Computed values

formula & space group & system & theory & remark & substitution energy [eV] \\
\hline
TiRuRhAl & F-43m & Ga substituting for Al, 1 in 8 & r2SCAN & - & 0.61 \\
ScTiSnN & P-3m1 & C substituting for N (next to 6 Ti), 1 in 8 & SevenNet-l3i5 (machine-learned potential) & - & 1.61 \\
Ba$_{2}$Ga$_{3}$Sn & Pmm2, #25 & Zn$_\text{Sn}$ defect, 1 in 4 & r²SCAN+SOC & doubtful: it includes the strain energy of another functional's geometry & 0.98 \\
Al$_{16}$Ir$_{7}$Ti$_{6}$ & Fm-3m, #225 & Ga$_\text{Al}$ defect (13-fold site), 1 in 16 & LDA & doubtful: it includes the strain energy of another functional's geometry & 0.58 \\